First-principles data

| compound | system | method | remark | result |
|---|---|---|---|---|
| reaction Ta((CH3)3CN)(HN(CH3)2)(N(CH3)2)2(NH2)* → Ta((CH3)3CN)(N(CH3)2)2(NH2)* + HN(CH3)2* on N-terminated ε-TaN(10-11) | - | rev-vdW-DF2 | this method puts whole depositions too far uphill | reaction energy (each species adsorbed separately) -2.20 eV |
| SiH₄(ads) → SiH₃(ads) + H(ads) on Rh(211) at a Cl precoverage of 5.6 nm⁻² | slab area 1.07 × 10⁻¹⁴ cm² per cell | optB88-vdW//rev-vdW-DF2 | not checked against measurements; an adsorbed state may be short-lived; only a state on top of the layer, and a chemisorbed one may have been missed; it may split as it lands | reaction energy (each species adsorbed separately) -1.85 eV |
| the reaction ZrCp2Cl2* + SiI3* → ZrCp2Cl* + SiClI3* on Si-terminated ZrSi2(021) (axes c < a < b) | - | rev-vdW-DF2 | this method puts whole depositions too far uphill | reaction energy (each species adsorbed separately) 1.22 eV |
| reaction PtF₆* + H* → PtF₅* + HF* on the Pt(111) surface | - | optB88-vdW//rev-vdW-DF2 | this method puts whole depositions too far uphill | reaction energy (each species adsorbed separately) -0.78 eV |
| Ge(111), with one H on each top Ge atom | etch step (*Ge)SiH2F → *GeF + SiH2(g) (SiH2 leaving), 1.25 nm² cell | rev-vdW-DF2//r2SCAN+rVV10 | r2SCAN+rVV10 missed its lab check on desorption; other bonds change too | reaction energy (to the separated products) 3.54 eV |
| cleavage of SiH₄* into SiH₃* + H* on a NiSi₂(111) slab terminated by Si and pre-covered by 1.7 PF₃ per nm² | slab area 1.15 × 10⁻¹⁴ cm² per cell | optB88-vdW//rev-vdW-DF2 | not checked against measurements; an adsorbed state may be short-lived | reaction energy (each species adsorbed separately) -0.78 eV |
| elementary step CH₂CHCHCH* + * → CH₂CHCCH* + H* on Ir(100) | - | optB88-vdW//rev-vdW-DF2 | not checked against measurements | reaction energy (each species adsorbed separately) -0.25 eV |
| elementary step SiH₃Cl* → SiH₂Cl* + H* on the Co/Si-terminated CoSi(100) surface precovered by 1.3 iPr-amd nm⁻² | 1.56 nm² cell, iPr-amd: N,N'-diisopropylacetamidinate | r2SCAN+rVV10//rev-vdW-DF2 | not checked against measurements; it may split as it lands; the slab's lower magnetic state isn't used | reaction energy (each species adsorbed separately) -0.37 eV |
| α-cristobalite SiO₂(101) with 4.9 single Si-OH groups per nm² | reaction O-Zr(NMe2)3* + OH → O-Zr(NMe2)2(NMeCH2)* + H2O (hydrogen abstraction by a radical; following O-H* + Zr(NMe2)4 → O-Zr(NMe2)3* + HNMe2; the grafted Zr is bonded to one O and one OH of the surface), slab model with a 1.63 nm² lateral cell | RPBE//r2SCAN+rVV10 | not checked against measurements; the starting surface has a lower form | reaction energy (from the separated reactants to the separated products) -1.44 eV; reaction energy (from the separated reactants to the adsorbed products, before desorption) -1.49 eV; desorption energy of the gaseous product 0.05 eV |
| amorphous La2Si2O7 | reaction Si-O + H2 → Si-H + H-O of one molecule with one Si-O bond, at one 1.63 Å bond picked as typical, with the attacked Si bonded to 4 O, and the leaving O to 1 Si and 2 La at angles of 103° and 134° to the bond | PBE0-D3(BJ) on r2SCAN+rVV10 geometries | the same calculation in r2SCAN+rVV10 missed its lab check on reaction energies; a learned potential made the glass; other bonds change too; the search is unsure in glasses with a metal | reaction energy (from the free gas and the empty glass, negative if favourable) 1.98 eV |
| amorphous Si₃N₄ surface with 4.3 F/nm² and 4.3 NH/nm² | etch step (*N)2SiF2 + H(g) → (*N)SiF2• + *NH (H• breaking the Si-N back bond, from the N side; once the site has reacted with 1 HF), initial bonds (Å) of one Si at the site: F 1.58, F 1.58, N 1.72, N 1.74, bond broken: 1.74 Å, cell area: 1.16 nm² | r2SCAN+rVV10 | not checked against measurements; its edge-sharing tetrahedra may be unusually reactive; one patch of a glass that a learned potential made; one site of one small amorphous model; the surface is metastable, as it has a lower form | reaction energy (from the separated reactants to the product) -0.40 eV |
| the reaction Hf(NH)Br3* → Hf(HBr)NBr2* on Hf/N-terminated HfN(100) | - | optB88-vdW//rev-vdW-DF2 | this method puts whole depositions too far uphill | reaction energy (each species adsorbed separately) 3.12 eV |